A beryllium substitutional on aluminum in cubic aluminium antimonide (charge -1, no free-carrier scattering, 1e20 defects/cm³) was studied in r2SCAN + T-matrix and Boltzmann transport (remark: this method missed its lab check on dopants that give free carriers; the defect's scattering is probably a little low), where its lattice thermal conductivity κL at 300 K for a boundary mean free path of 20 nm equals 5.52 W/(m K), its lattice thermal conductivity κL at 300 K for a boundary mean free path of 100 nm equals 14.3 W/(m K) and its lattice thermal conductivity κL at 300 K for a boundary mean free path of 1000 nm equals 31.1 W/(m K). Within HSE06 (partly with r2SCAN force constants) + T-matrix and Boltzmann transport, Ge on Al's site in α-Al2O3 (R-3c) (charge -3, Ge relaxed off the site, no free-carrier scattering, 1e20 defects/cm³, averaged over directions) (remark: the same calculation in r2SCAN missed its lab check on dopants that give free carriers; the defect's scattering is probably a little low; may not be converged in the phonon mesh) is found to have a 200 K lattice thermal conductivity of 32.1 W/(m K), a 400 K lattice thermal conductivity of 17.1 W/(m K) and a 600 K lattice thermal conductivity of 12.4 W/(m K). The reaction Hf(NEtMe)4 → C12H31HfN4* + H* (by C-H scission; Hf(NEtMe)4 = tetrakis(ethylmethylamido)hafnium) at a full inhibitor layer of ethanol (bound by EtOH → C2H5O* + ½ H2; 6.7 per nm²) on bare W(110) (1.48 nm² cell) was studied in r2SCAN+rVV10 (remark: an unconfirmed saddle; the inhibitors move aside, over an unknown barrier), where its reacting C···H separation at the transition state equals 1.51 angstrom, its reacting H···W separation at the transition state equals 2.04 angstrom and its reacting C···W separation at the transition state equals 2.64 angstrom. The etch step (*Si)2SnF2 + F2(g) → (*Si)SnF3 + *SiF (F2 breaking the Sn-Si back bond; once the site has reacted with 1 F2; Sn in place of the reacting Si atom) on (2×1)-reconstructed Si(100) surface with each dimer atom capped by a single F (1.18 nm² cell) was studied in HSE06-D3(BJ)//r2SCAN+rVV10 (remark: its k-points omit Γ, so the gap may be too wide), where its calculated gap between the highest occupied and lowest unoccupied levels of the thin slab before reaction, including surface states equals 1.85 eV, its vacuum-aligned HOMO level of the starting slab equals -7.28 eV, its E_LUMO − E_vac of the slab before reaction equals -5.43 eV, its calculated electronic gap of the thin product slab (surface states included, no gas-phase products present) equals 2.07 eV, its vacuum-referenced energy of the slab's highest occupied state after reaction and desorption of any volatile product equals -7.49 eV and its slab LUMO energy vs. vacuum after reaction, with any gas-phase product removed equals -5.42 eV. Within transition-state theory on HSE06-D3(BJ)//r2SCAN+rVV10, the reaction Hf(NMe2)4 → HfC8H24N4(H)* (in which the surface's O-H bond parts, with what it took from the surface in brackets; Hf(NMe2)4 = tetrakis(dimethylamido)hafnium) at a full inhibitor layer of methoxytrimethylsilane (bound by SiMe3(OMe) + H* → SiC3H9* + CH4O; 2.5 per nm²), less one molecule per cell, on a-HfO2 (6.7 OH/nm²) (1.19 nm² cell, gas at 10 Pa) (remark: not checked against measurements; from a constrained structure, not a true saddle; one patch of a glass that a learned potential made; the product can fall back, so it assumes a further step that takes 1 s; with estimated vibrations) is found to have a log₁₀ of the net reaction rate per surface site (s⁻¹) at 150 °C, side reactions ignored of -5.1, a log₁₀ of the net reaction rate per surface site (s⁻¹) at 250 °C, side reactions ignored of -8.1 and a log₁₀ of the net reaction rate per surface site (s⁻¹) at 350 °C, side reactions ignored of -10.2. Within PBE0-D3(BJ)//ωB97X-D3(BJ), the gas-phase ion-pair formation e⁻ + RuCpCl(CO) → RuCpCl⁻ + CO⁺ + e⁻ (remark: not checked against measurements; a ground state's spin is unsure) is found to have a thermochemical threshold at 0 K of 14.84 eV. the gas-phase ion-pair formation e⁻ + SnMe(NMe2) → Sn(NMe2)⁺ + CH3⁻ + e⁻ was studied in PBE0-D3(BJ)//ωB97X-D3(BJ) (remark: not checked against measurements), where its thermochemical threshold at 0 K equals 8.80 eV. the reaction Cu(dmap)* → Cu(CH3N(CH3)CH2C(CH3)O)* + H* on Cu(111) (dmap: 1-dimethylamino-2-propoxide) was studied in harmonic transition-state theory on optB88-vdW//rev-vdW-DF2 (remark: the same calculation in rev-vdW-DF2 missed its lab check on barriers; the barrier may be too low, as DFT didn't follow the whole path), where its log10 k_fwd (s⁻¹) at 200 °C equals 1.8, its log10 k_fwd (s⁻¹) at 300 °C equals 3.9, its log10 k_fwd (s⁻¹) at 400 °C equals 5.5 and its 300 °C reverse rate constant per site at unit coverages, log10(k/s⁻¹) equals 4.6. O atoms randomly occupying interstitial sites in hexagonal TaSi2 (tantalum disilicide) (P6_222) (3.2 per 100 lattice sites) was studied in DFT-PBEsol (remark: the interstitials may not be on their most stable site), where its ρ_calc equals 9.05 g/cm^3 and its volumetric strain with respect to the ideal crystal with an equal number of sites (error bar of at least 0.5 percentage points) equals 1.8 %. Within DFT (r2SCAN), a phosphorus–hydrogen defect pair (P_Si–H_i) in β-trisilicon tetranitride (P6_3/m) (net spin 1 μB at charge -1 and 0 μB at charge -2) (remark: it has rearranged away from the named sites; one charge is never the lowest (negative U); this method missed its lab check) is found to have a (-1/-2) double acceptor level above the valence band of 3.52 eV and a (-1/-2) double acceptor level below the conduction band of 1.47 eV. Within harmonic transition-state theory on r2SCAN+rVV10//rev-vdW-DF2, loss of one Cl atom from adsorbed SiCl2 to the surface, forming SiCl* and Cl*, on Si-terminated Mo3Si(110) (remark: the same calculation in rev-vdW-DF2 missed its lab check on barriers) is found to have a log10 k_fwd (s⁻¹) at 200 °C of 7.8, a log10 k_fwd (s⁻¹) at 300 °C of 8.7, a log10 k_fwd (s⁻¹) at 400 °C of 9.3, a 300 °C reverse rate constant per site at unit coverages, log10(k/s⁻¹) of 8.2 and a log10 of the reaction probability per gas-surface collision at 300 °C of 0.0. A tantalum substitutional on silicon in zinc-blende Ge0.5Si0.5 (ordered model, charge +1, Ta relaxed off the site, like an interstitial beside a vacancy) was studied in DFT (r2SCAN), where its distance of the tantalum atom from its nominal lattice position equals 2.17 angstrom. Within transition-state theory on r2SCAN+rVV10, the reaction Si-C + H2 → Si-H + H-C of one molecule with one Si-C bond in amorphous SiBCN with 8% H (modelled as Si28B24N54C8H10) (at one 1.82 Å bond picked for a low transition state, with the attacked Si bonded to 3 N and 1 C, and the leaving C to 1 B and 2 Si at angles of 106° and 133° to the bond) (remark: not checked against measurements; the glass is a bond-switching model; other bonds change too; this glass's gap and easiest reactions may be those of defects; the attacked bond doesn't fully break; counted from a lower form of the glass; no tunnelling or back reaction) is found to have a decadic logarithm of the rate in s⁻¹, normalised per bond, with the dissolved molecules in equilibrium with 1 bar of gas at 400 °C of -3.5 and a decadic logarithm of the rate in s⁻¹, normalised per bond, with the dissolved molecules in equilibrium with 1 bar of gas at 900 °C of 0.8. Within scalar-relativistic PBE0, an isolated He⁰–F⁰ atom pair (lowest electronic state found, relative to the separate atoms) (remark: not checked against measurements) is found to have an E_int at R = 0.05 Å of 3830.6 eV, an E_int at R = 0.07 Å of 2469.5 eV, an E_int at R = 0.1 Å of 1502.0 eV, an E_int at R = 0.125 Å of 1073.7 eV, an E_int at R = 0.15 Å of 798.8 eV and an E_int at R = 0.2 Å of 473.3 eV. Within r2SCAN+rVV10, MoCl5 adsorbed on dehydrated amorphous SiO2 with 1.4 free OH groups per nm² and strained, exposed Si atoms (1.45 nm² cell) (remark: not checked against measurements; one patch of a glass that a learned potential made; the slab has a lower form) is found to have a molecular adsorption energy (negative if bound) of -0.96 eV. An O atom (bonded to 2 Ga and 2 Zn; 2.95 Å from the defect) at an O vacancy holding one H (charge -1; as H on metal; the missing O was bonded to 2 Ga and 2 Zn; nearest metals Ga at 1.8 Å, Zn at 2.6 Å, Zn at 2.8 Å, Zn at 3.3 Å and Zn at 3.4 Å) in amorphous Ga-Zn oxide (Ga:Zn = 1:2) was studied in DFT (r2SCAN) (remark: such values missed their lab check; a learned potential made the glass; metals trap two of the electrons, and in HSE06 such forms are almost never as stable as charge +1; includes a lasting rearrangement of the glass), where its ¹⁷O quadrupole coupling constant (C_Q) equals -2.92 MHz and its quadrupolar asymmetry parameter ηQ equals 0.78. the gas-phase ligand exchange Ir(EtCp)(cod) + Al(CH3)3 → Ir(CH3)(cod) + Al(EtCp)(CH3)2 (cod: 1,5-cyclooctadiene) was studied in PBE0-D3(BJ)//ωB97X-D3(BJ) (remark: not checked against measurements), where its ΔHr(T = 298 K) equals 174.4 kJ mol⁻¹. Within DFT (r2SCAN), aluminum substituting for silicon at the Σ5 (210)[001] symmetric tilt grain boundary in fluorite NiSi2 (substituting for Si 2.0 Å from the boundary plane, one solute atom per 1.30 nm²) (remark: not checked against measurements) is found to have a solute binding energy relative to a substitutional site in bulk NiSi2, negative if bound of 0.16 eV. Within RPBE, substitutional Ar solute on the Co site at the core of a basal-slip ⟨a⟩ edge dislocation in hexagonal Co (cobalt metal) (P6_3/mmc) (Burgers vector 1/3⟨11-20⟩, line along ⟨1-100⟩, glide plane (0001), one defect per 8.7 Å of line) (remark: the same calculation in r2SCAN missed its lab check in other metals) is found to have a binding energy to the dislocation (positive = attractive) of 1.17 eV. [Ru(H2O)6]³⁺(aq) + HS⁻(aq) ⇌ [Ru(HS)(H2O)5]²⁺(aq) + H2O (ligand, in any protonation state: sulfide) was studied in ωB97M-V/SMD//B3LYP-D4 with no outer waters (remark: this method missed its lab check; the method's mean absolute error on like measurements is 8.1 log units), where its log10 K_assoc at T = 25 °C equals 26.6 and its ΔG° of reaction at 25 °C equals -151.9 kJ mol⁻¹. Within r2SCAN+rVV10, a-Al2O3/a-InGaZnO4 interface with a nearby oxygen vacancy (0.4 Å into the amorphous Al2O3 from interface 2, total charge 0, reaction: the O vacancy + H2 → 2 H on its cations) (remark: one path at one site in one model; the H2 is bound to the site; the start is hardly a minimum; not checked against measurements) is found to have an ETS − EIS of 0.01 eV and an EFS − EIS of -0.98 eV. Within r2SCAN on r2SCAN+rVV10 geometries, a C atom (bonded to 2 C and N) of intact adsorbed aniline on bare amorphous InGaZnO4 (coverage 0.86 per nm²) (remark: one small patch, and a learned potential made the glass) is found to have a ground-state partial charge on C from Bader analysis of 0.14 e, a Bader charge on C in the core-hole state, including the charge of the hole of -0.88 e and a Bader electrons gained by the adsorbate upon core-hole creation (overestimates the charge transfer) of 0.15. Within r2SCAN+rVV10, B-substituted wurtzite Al0.75Sc0.25N (8.33% cation-site substitution) ((0001) film at +2% biaxial strain, one quasi-random Al32Sc12B4N48 cell, lowest unconstrained path found for polarization reversal in 48 formula units) (remark: not checked against measurements) is found to have a transition-state energy for polarization switching, relative to the initial polar state of 55.0 meV per formula unit. AgBiO3 (R-3) (r2SCAN structure) was studied in LAK (remark: its Fermi surface is small, so slight doping could change this greatly), where its average carrier speed at the Fermi level equals 2.58 ×10⁵ m/s.